{"formula": "CaMnAsBi", "sg": "I4/mmm", "case": "+1.5% biaxial strain in the (001) plane", "xc": "HSE03", "net magnetic moment [μB per atom]": 0.00}
{"formula": "LiNi₅F₁₂", "sg": "No. 65", "xc": "PBE+U", "net magnetic moment [μB per atom]": 0.50}
{"formula": "BaMn₂As₂", "sg": "No. 139", "case": "spins ferromagnetic", "xc": "rSCAN", "net magnetic moment [μB per atom]": 1.35}
{"formula": "FeCoNi₂", "sg": "No. 8", "case": "+1% biaxial strain in the (001) plane", "xc": "LDA", "remark": "doubtful", "net magnetic moment [μB per atom]": 1.30}
{"formula": "Ta₃CrO₈", "sg": "No. 71", "xc": "LDA", "net magnetic moment [μB per atom]": 0.22}
{"formula": "CrTaSe₄", "case": "2D sheet, +1.6% uniaxial strain along a shortest lattice vector, other dimensions held", "xc": "PBEsol", "net magnetic moment [μB per atom]": 0.43}
{"formula": "Hf3NbFe8", "sg": "P3m1", "case": "-1.6% uniaxial strain along [0001]", "xc": "PBE", "net magnetic moment [μB per atom]": 0.95}
{"formula": "Fe₅CoB₆", "sg": "No. 38", "case": "+1.2% biaxial strain in the (100) plane", "xc": "WC", "net magnetic moment [μB per atom]": 0.60}
{"formula": "RePt3S6Se2", "sg": "P2/m", "xc": "r2SCAN+rVV10", "net magnetic moment [μB per atom]": 0.20}
{"formula": "CuCoPtNi", "sg": "Pmmm", "xc": "r²SCAN", "net magnetic moment [μB per atom]": 0.78}
{"formula": "Fe₂Co₆NiSi₃", "sg": "No. 139", "xc": "PBEsol", "net magnetic moment [μB per atom]": 1.00}
{"formula": "Mn₂FeCo", "sg": "No. 123", "case": "+2% uniaxial strain along [001]", "xc": "SCAN", "net magnetic moment [μB per atom]": 1.80}